Ga at the Al site near the Al0.25Ga0.75N(0001) interface with Al2O3 on top, 4.8 Å into amorphous Al2O3 from interface 1 (Ga face, (0001), of Al0.25Ga0.75N), site bonded to 4 O; r2SCAN meta-GGA (remark: one site in one model; shallow levels aren't counted); stable charge state for EF from EV to EC in Al0.25Ga0.75N: 0.00 e